The vacancy–hydrogen complex (V_N–H_i) in wurtzite aluminium nitride (charge -1, spin 1/2, about C1 symmetry, nucleus: Al with 4 N at 1.87 to 1.89 Å, 3.08 Å from the atom with the most spin) was studied in PBEsol on HSE06 geometries, where its aluminum-27 nuclear quadrupole coupling eQV_zz/h equals 0.96 MHz and its site spin magnetisation (Voronoi-cell integration) equals 0.010 electrons.

an O vacancy in amorphous In-Zn oxide (In:Zn = 2:1) (mean over samples, Fermi level at the conduction band minimum, against ½O2) was studied in HISS (remark: a learned potential made the glass; not checked against measurements), where its sum of the lowest formation energy and the long-range migration barrier, charge +2 equals 3.43 eV.

Within harmonic transition-state theory on RPBE//rev-vdW-DF2, the reaction CHNH2* → NH2* + CH* on Si-terminated tetragonal WSi2(112) (remark: the surface itself rearranges) is found to have a log10 of the forward rate constant in s⁻¹ at 200 °C of 6.0, a log10 of the forward rate constant in s⁻¹ at 300 °C of 7.2, a log10 of the forward rate constant in s⁻¹ at 400 °C of 8.0 and a base-10 logarithm of the per-site reverse rate constant in s⁻¹ at 300 °C and unit coverages of -6.8.

Within DD-r2SCAN, substitutional tellurium on the oxygen site (Te_O) in monoclinic hafnium(IV) oxide (at the O site with 4 Hf neighbors (average distance 2.20 Å), spin moment 0 μB in the +4 charge state and 1 μB in the +3 charge state) (remark: it has rearranged away from the named sites; one charge is never the lowest (negative U); an unsure charge correction; from an extrapolated curve; such barriers missed their lab check, and real ones can be far lower) is found to have an electron capture barrier Eb (classical, CCD, initial charge state q = +4) of 0.96 eV.

polar orthorhombic (Pca21) HfO2 with La on 3.12% of the cation sites and F on 1.56% of the anion sites (zero stress, one Hf31LaO63F special quasirandom structure (SQS)) was studied in r2SCAN+rVV10, where its tr(ε^S)/3 (static, relative) equals 21.3, its static dielectric tensor component ε11 at fixed strain, with 1 along the long axis a equals 19.1, its static dielectric constant along b at fixed strain equals 23.0 and its static k value along the polar c axis at fixed strain equals 21.7.

Within CCSD(T)//ωB97X-D3(BJ), the gas-phase dissociative electron attachment e⁻ + AlH(iPr) → AlH⁻ + iPr (remark: not checked against measurements) is found to have a thermochemical onset at 0 K of 1.29 eV.

H penetration into Ru(0001) (10.5 H/nm² (6/cell), weakest-bound adatom, surface → subsurface (≤ 2.15 Å deep), most stable site of each, rest on the surface) was studied in rev-vdW-DF2 (remark: not checked against measurements; metastable, as a structure with another adatom moved lies lower; rough, as the saddle is mainly a motion of other atoms; the saddle leads to a state with another adatom moved), where its ZPE(TS) − ZPE(IS) equals -0.03 eV and its kinetic prefactor (300 °C) equals 9.4e+12 s⁻¹.

Within ωB97X-D3(BJ), gaseous SiFCl2I⁺ (doublet, cation of: dichlorofluoroiodosilane) is found to have a ZPVE of 0.211 eV, a minimum harmonic frequency ω_min of 64 cm-1 and a highest harmonic frequency of 1003 cm-1.